{"formula": "Al₂O₃ (amorphous, 7.2 surface F per nm²)", "case": "surface Al atom (bonded to 4 O and F; 6.3 Å below the adsorbate-free surface's top heavy atom) beside reacted AlMe3 (split into C2H6Al (on F) and CH3 (on Al)), adsorbed at a surface density of 0.90 × 10¹⁴ per cm²", "xc": "PBEsol ΔSCF on r2SCAN+rVV10 geometries", "remark": "its lab check passed, but had no case like this; one small patch, and a learned potential made the glass; the surface is metastable, as it has a lower form; its calibration, in a metal, may not carry over; other products may be lower", "Al 2p3/2 core-electron binding energy (CEBE) from the adsorbate-free substrate's vacuum level on a scale anchored to one measured line [eV]": 80.48}
{"formula": "pristine CoSi₂(111) terminated by a complete Si–Co–Si triple layer", "case": "Al atom (in CH3Al; bonded to C, and to 3 Si and 3 Co of the surface) of reacted AlHMe2 (split into CH3Al (on Co and Si), H (on Co and Si) and CH3 (on Si)), adsorbed at a surface density of 0.91 × 10¹⁴ per cm²", "xc": "RPBE ΔSCF on r2SCAN+rVV10 geometries", "remark": "its lab check passed, but had no case like this; its calibration, in a metal, may not carry over; other products may be lower", "Al 2p3/2 binding energy (referenced to the Fermi level, calibrated to one measured line) [eV]": 72.69}
{"formula": "pristine Al(111)", "case": "surface Al atom (bonded to 9 Al, and to Zn of the adsorbate; 0.1 Å above the adsorbate-free surface's top heavy atom; one of 2 alike) beside intact adsorbed ZnEt2, adsorbed at a surface density of 0.91 × 10¹⁴ per cm²", "xc": "RPBE ΔSCF on r2SCAN+rVV10 geometries", "remark": "its lab check passed, but had no case like this; at best metastable, as a reacted form is lower", "Al 2p3/2 binding energy (referenced to the Fermi level, calibrated to one measured line) [eV]": 72.74, "ΔBE(Al 2p3/2) vs. the substrate peak [eV]": 0.10}
{"formula": "clean (110)-oriented RuAl surface", "case": "surface Al atom (bonded to 6 Ru and Al, and to 2 F of the adsorbate; 0.2 Å above the adsorbate-free surface's top heavy atom) beside reacted WF6 (split into F4W (on Al and Ru) and 2 × F (on Al and Ru)), adsorbed at a surface density of 1.00 × 10¹⁴ per cm²", "xc": "r2SCAN ΔSCF on r2SCAN+rVV10 geometries", "remark": "its lab check passed, but had no case like this; its calibration, in a metal, may not carry over; other products may be lower", "Al 2p3/2 binding energy (referenced to the Fermi level, calibrated to one measured line) [eV]": 72.99}
{"formula": "clean (110)-oriented NiAl surface", "case": "surface Al atom (bonded to 6 Ni and 4 Al, and to Zn of the adsorbate; level with the adsorbate-free surface's top heavy atom; one of 2 alike) beside intact adsorbed ZnMe2, adsorbed at a surface density of 1.08 × 10¹⁴ per cm²", "xc": "r2SCAN ΔSCF on r2SCAN+rVV10 geometries", "remark": "its lab check passed, but had no case like this; its calibration, in a metal, may not carry over; at best metastable, as a reacted form is lower", "Al 2p3/2 binding energy (referenced to the Fermi level, calibrated to one measured line) [eV]": 72.39}
{"formula": "clean (101̄0)-oriented AlN surface", "case": "surface Al atom (bonded to 3 N, and to S of the adsorbate; level with the adsorbate-free surface's top heavy atom; Al-N 1.80 to 1.92 Å, Al-adsorbate S 2.54 Å) beside reacted EtSH (split into C2H5S (on Al) and H (on N)), adsorbed at a surface density of 1.08 × 10¹⁴ per cm²", "xc": "HSE06 ΔSCF on r2SCAN+rVV10 geometries", "remark": "its lab check passed, but had no case like this; its calibration, in a metal, may not carry over; other products may be lower", "Al 2p3/2 core-electron binding energy (CEBE) from the adsorbate-free substrate's vacuum level on a scale anchored to one measured line [eV]": 77.91}
{"formula": "α-cristobalite SiO₂(101) slab with single (Q3) silanols at a coverage of 4.9 nm⁻²", "case": "Al atom (bonded to 4 C) of intact adsorbed Al2Me6, adsorbed at a surface density of 0.61 × 10¹⁴ per cm²", "xc": "PBEsol ΔSCF on r2SCAN+rVV10 geometries", "remark": "its lab check passed, but had no case like this; partly dissociated, with a bond stretched by over 18%; its calibration, in a metal, may not carry over", "Al 2p3/2 core-electron binding energy (CEBE) from the adsorbate-free substrate's vacuum level on a scale anchored to one measured line [eV]": 78.03}
{"formula": "non-crystalline InGaZnO₄ carrying 6.9 OH per nm² of surface", "case": "Al atom (in C2H6Al; bonded to 2 C, and to 2 O of the surface) of the adsorbed product of the step O-H* + AlMe3 → O-AlMe2* + CH4, adsorbed at a surface density of 0.86 × 10¹⁴ per cm²", "xc": "PBEsol ΔSCF on r2SCAN+rVV10 geometries", "remark": "its lab check passed, but had no case like this; one small patch, and a learned potential made the glass; the surface is metastable, as it has a lower form; its calibration, in a metal, may not carry over; the product may have lower forms", "Al 2p3/2 core-electron binding energy (CEBE) from the adsorbate-free substrate's vacuum level on a scale anchored to one measured line [eV]": 77.38}
{"formula": "bare W(110)", "case": "Al atom (in C2H6Al; bonded to 2 C, and to 4 W of the surface) of the adsorbed product of the step AlMe3 → AlMe2* + Me*, coverage 0.88 per nm²", "xc": "RPBE ΔSCF on r2SCAN+rVV10 geometries", "remark": "its lab check passed, but had no case like this; its calibration, in a metal, may not carry over; the product may have lower forms", "Al 2p3/2 binding energy (referenced to the Fermi level, calibrated to one measured line) [eV]": 72.25}
{"formula": "Cl-terminated Si(100)-(2×1) (one Cl per dimer atom)", "case": "Al atom (in C4H10Al; bonded to 2 C, and to Cl of the surface) of reacted AlEt3 (split into C4H10AlCl (with Cl from the slab, with no bond to the surface) and C2H5 (on Si)), adsorbed at a surface density of 0.85 × 10¹⁴ per cm²", "xc": "HSE06 ΔSCF on r2SCAN+rVV10 geometries", "remark": "its lab check passed, but had no case like this; its calibration, in a metal, may not carry over; other products may be lower", "Al 2p3/2 core-electron binding energy (CEBE) from the adsorbate-free substrate's vacuum level on a scale anchored to one measured line [eV]": 78.79}
{"formula": "bare NiSi (010) substrate (Pnma axes, b < a, c)", "case": "Al atom (in CH3Al; bonded to C, and to Ni and 2 Si of the surface) of reacted AlHMe2 (split into CH4Al (on Ni and Si) and CH3 (on Si)), adsorbed at a surface density of 0.89 × 10¹⁴ per cm²", "xc": "PBEsol ΔSCF on r2SCAN+rVV10 geometries", "remark": "its lab check passed, but had no case like this; the thin slab distorts; the surface is metastable, as it has a lower form; its calibration, in a metal, may not carry over; other products may be lower", "Al 2p3/2 binding energy (referenced to the Fermi level, calibrated to one measured line) [eV]": 72.52}
{"formula": "Mo(110), with half a layer of O in threefold hollows (2×1)", "case": "Al atom (in C2H6Al; bonded to 2 C, and to 2 O of the surface) of reacted AlMe3 (split into C2H6Al (on O) and CH3 (on Mo)), coverage 0.89 per nm²", "xc": "RPBE ΔSCF on r2SCAN+rVV10 geometries", "remark": "its lab check passed, but had no case like this; its calibration, in a metal, may not carry over; other products may be lower", "Al 2p3/2 binding energy (referenced to the Fermi level, calibrated to one measured line) [eV]": 73.21}